First-principles data

1. atomic Al adsorbed on Al/Co-terminated CoAl(110) precovered with 5.5 P per nm², 0.91 nm² cell: rev-vdW-DF2 closest Al(ads)–P(surf) contact 2.44 Å, shortest Al-Al bond length at the adsorbate/surface interface 2.69 Å, closest Al(ads)–Co(surf) contact 2.91 Å